Simulation summary

An O atom (bonded to 2 In and 2 Ga; 3.37 Å from the defect) at interstitial H (charge +1; as a hydroxyl; nearest metals Ga at 2.5 Å, Zn at 2.7 Å, Zn at 2.7 Å, In at 2.8 Å and Zn at 2.8 Å) in InGaZnO4 (amorphous, quench rate = 3 K/ps) was studied in HSE06 on r²SCAN geometries (remark: such values missed their lab check; a learned potential made the glass), where its C_Q (e²qQ/h) of ¹⁷O equals -1.96 MHz.